Simulation summary

Task: estimate the r2SCAN+D3(BJ) result for Al4P2AsSb (R3m).
Answer: volume 22.8 Å3/atom

Task: estimate the DFT-HSE06 result for V4InSnC2 (P-6m2, hexagonal).
Answer: volume 13.0 Å3/atom

Q: What does DFT-PBEsol give for PtNi4 (I4/m, tetragonal) ([110] axis strained uniaxially by -1.5%)?
A: The lowest optical phonon frequency at Γ (imaginary shown as negative) is 161.2 1/cm.

Task: estimate the PET-OMAD-S (machine-learned potential) result for LiAgTe (P-6m2).
Answer: C11 -56.58 GPa, C12 214.2 GPa, C13 4.36 GPa, C33 36.38 GPa and C44 -5.08 GPa

Q: What does DFT-PBEsol give for V2Mn3Al (Cmmm) (+1.6% uniaxial strain along [100], other dimensions held) (remark: doubtful)?
A: The calculated VBM–CBM gap is 0.00 eV.

Q: What does LDA (VWN) give for CaRuAs (P-6m2)?
A: The calculated VBM–CBM gap is 0.00 eV.

Task: estimate the DFT-r2SCAN result for ordered Ba0.5Sr0.5SO4 (R-3, rhombohedral).
Answer: hole conductivity effective mass (directional harmonic mean) 2.406 m_e

Q: What does GFN1-xTB (tight binding) give for ordered Si0.5Ge0.5 (P-3m1, trigonal) (under biaxial strain of +1.5% in the (0001) plane)?
A: The volume is 23.6 Å3/atom.